{"formula": "Ba₂ZrSnO₆", "sg": "P4/mmm", "case": "on the lattice of Pb2ZrSnO6", "xc": "AM05", "electron effective mass m* [m0]": 0.32}
{"formula": "GaTe", "sg": "P6₃/mmc", "xc": "DFT (r2SCAN)", "remark": "doubtful: it includes the strain energy of another functional's geometry", "ΔE_f [eV/atom]": -0.19, "lab value": "GaTe (C2/m): formation enthalpy -78 kJ/mol (298 K, calorimetry)"}
{"formula": "InGaSe₂", "sg": "P6̄m2", "xc": "MACE-MPA-0+D3(BJ) (machine-learned potential)", "elastic constant C44 [GPa]": 11.46}
{"formula": "Rh₃Si₂Se₂", "sg": "R3̄m", "xc": "SevenNet-l3i5 (machine-learned potential)", "elastic constant C44 [GPa]": 38.65, "Hill-averaged Poisson ratio": 0.308, "longitudinal acoustic velocity (polycrystalline average) [km s⁻¹]": 4.855, "polycrystalline shear wave velocity [km s⁻¹]": 2.557, "Debye temperature (elastic) [K]": 341.6}
{"formula": "HfSiO₄", "sg": "F4̄3m", "xc": "SCAN", "electron effective mass m* [m0]": 0.64}
{"formula": "Sn₂Ge₃Si₃", "sg": "Cm", "xc": "DFT-PBEsol", "volume per atom [Å³ per atom]": 24.3}
{"formula": "H-LaBO₃", "case": "+2% uniaxial strain along [001]", "xc": "DFT-PBE", "electron effective mass m* [m0]": 2.28}
{"formula": "Mg3Tm", "sg": "Pm-3m", "xc": "CHGNet 0.3.0 (machine-learned potential)", "bulk modulus K [GPa]": 39}